DFT results

Formula, Space group, Case, Method, Result
GeSSe, -, two-dimensional (2D) nanosheet, MS2, energy of formation -0.21 eV/atom
Na3In, "Fm-3m, cubic", -, PET-OMat-S (machine-learned potential), volume 30.2 Å³/atom
SnGe2O6, "C2, monoclinic", ordered C2 structure with 67% unlike-atom pairs, MACE-MPA-0 (machine-learned potential), volume 15.7 Å³/atom
ordered SrZr0.5Ti0.5O3, "I4/m, tetragonal", -, r2SCAN+D3(BJ)-ATM, mean electronic relative permittivity 4.841; long-wavelength refractive index (mean over directions) 2.200; birefringence (extraordinary less ordinary index) 0.015